Simulation summary

Within harmonic transition-state theory on optB88-vdW//rev-vdW-DF2, the reaction Ru(chd)(CO)3* → Ru(CO)3* + chd* on Ru(0001) precovered with 5.0 O per nm² (1.59 nm² cell, chd: 1,3-cyclohexadiene) (remark: the same calculation in rev-vdW-DF2 missed its lab check on clean surfaces' barriers; the path may rise further; any barrier to entering the layer is left out; only an estimate, as no saddle converged; may be too fast, as any rise to the separated fragments isn't counted) is found to have a log10(reaction probability per collision from the gas) at 300 °C, site blocking by the layer ignored of -5.5.
HCl* dissociation into Cl* and H* on N-covered Mo(110) (8.0 N atoms nm⁻²) (1.12 nm² cell) was studied in harmonic transition-state theory on RPBE//rev-vdW-DF2 (remark: any barrier to entering the layer is left out), where its log10(reaction probability per collision from the gas) at 300 °C, site blocking by the layer ignored equals -10.1.
Within harmonic transition-state theory on r2SCAN+rVV10//rev-vdW-DF2, *HCOOH → *CHOH + *O on Ir(111) predosed with fluorine to 11.6 atoms nm⁻² (1.03 nm² cell) (remark: the same calculation in rev-vdW-DF2 missed its lab check on clean surfaces' barriers; any barrier to entering the layer is left out) is found to have a log10(reaction probability per collision from the gas) at 300 °C, site blocking by the layer ignored of -3.6.
the reaction CH3CH2OH* → CH3CH2O* + H* on Rh(111) precovered with 6.0 Cl per nm² (1.01 nm² cell) was studied in harmonic transition-state theory on RPBE//rev-vdW-DF2 (remark: any barrier to entering the layer is left out), where its log10(reaction probability per collision from the gas) at 300 °C, site blocking by the layer ignored equals -13.1.
the reaction SiH2Cl2* → SiHCl2* + H* on Co/Si-terminated CoSi(100) precovered with 8.5 Cl per nm² (1.17 nm² cell) was studied in harmonic transition-state theory on r2SCAN+rVV10//rev-vdW-DF2 (remark: the same calculation in rev-vdW-DF2 missed its lab check on clean surfaces' barriers; the surface itself rearranges; the energy of spin polarization is rev-vdW-DF2's; getting through the layer probably has a higher barrier; the slab's lower magnetic state isn't used), where its log10(reaction probability per collision from the gas) at 300 °C, site blocking by the layer ignored equals -11.1.
the reaction Si2H6* → SiH3SiH2* + H* on Mo/Si-terminated tetragonal MoSi2(110) was studied in harmonic transition-state theory on RPBE//rev-vdW-DF2 (remark: it probably has a faster way to split), where its log10 of the reactive uptake coefficient per gas-surface collision at T = 300 °C equals -1.0.
Within harmonic transition-state theory on optB88-vdW//rev-vdW-DF2, the reaction Cu(acac)2* → Cu(CH3C(O)CHC(CH2)O)(acac)* + H* on Al-terminated θ-CuAl2(001) precovered with 5.5 CH3 per nm² (1.83 nm² cell, acac: acetylacetonate) (remark: the same calculation in rev-vdW-DF2 missed its lab check on clean surfaces' barriers; the surface itself rearranges; the layer rearranges into a higher form than its reference, and a lower one may exist; may be too fast, as any rise to the separated fragments isn't counted) is found to have a log10(reaction probability per collision from the gas) at 300 °C, site blocking by the layer ignored of 0.0.
AlH2(N(CH3)2)(ads) → AlH2(ads) + N(CH3)2(ads) on IrAl(110) (Al/Ir-terminated) was studied in harmonic transition-state theory on optB88-vdW//rev-vdW-DF2 (remark: the same calculation in rev-vdW-DF2 missed its lab check on barriers), where its log10 of the reactive uptake coefficient per gas-surface collision at T = 300 °C equals 0.0.